Calculated properties

Q: What does r2SCAN give for the (112) surface plane of RbBa2Sr2Ca2H5S4 (No. 139)?
A: The surface energy is 0.41 J/m2.

Task: estimate the r2SCAN result for the (10-14) surface plane of MgNi7Ge4O16 (No. 166) (remark: may be polar).
Answer: surface energy 1.58 J/m2

Task: estimate the r2SCAN+rVV10 result for the (001) surface plane of NaGd2O2 (No. 139).
Answer: surface energy 0.42 J/m2

Task: estimate the r2SCAN result for the (10-2) surface of Be2Ge2SbAs3 (C2).
Answer: surface energy 0.87 J/m2

Task: estimate the r2SCAN+rVV10 result for the (110) surface plane of GaAl3Te6 (No. 1) (remark: may be polar).
Answer: surface energy 0.50 J/m2

Q: What does r2SCAN give for the (100) surface plane of GdNi7O12 (No. 204)?
A: The surface energy is 1.60 J/m2.

Task: estimate the r2SCAN+rVV10 result for the (10-12) surface plane of Lu2ZrN2 (No. 164).
Answer: surface energy 1.55 J/m2

Q: What does r2SCAN give for the (310) surface plane of Fe7Ga3 (No. 12)?
A: The surface energy is 1.92 J/m2.

Q: What does r2SCAN give for the (111) surface plane of Sc2Rh3Al9 (No. 15)?
A: The surface energy is 1.91 J/m2.

Q: What does r2SCAN give for the (100) surface plane of Zn7PdTa16O48 (No. 12) (remark: may be polar)?
A: The surface energy is 1.21 J/m2.

Q: What does r2SCAN+rVV10 give for the (210) surface plane of CdIn2GeP4 (No. 31)?
A: The surface energy is 0.75 J/m2.

Q: What does r2SCAN give for the (011) surface plane of Ti3GaN (No. 63)?
A: The surface energy is 2.16 J/m2.

Task: estimate the r2SCAN+rVV10 result for the (001) surface plane of ZrOSe (No. 129).
Answer: surface energy 0.20 J/m2

Q: What does r2SCAN give for the (101) surface plane of AgMnS2 (No. 122) (alternate slab termination)?
A: The surface energy is 0.50 J/m2.

Q: What does r2SCAN give for the (001) surface plane of NbPd3 (No. 59)?
A: The surface energy is 1.78 J/m2.

Q: What does r2SCAN give for the (110) surface plane of Sc2GeO5 (No. 58)?
A: The surface energy is 0.88 J/m2.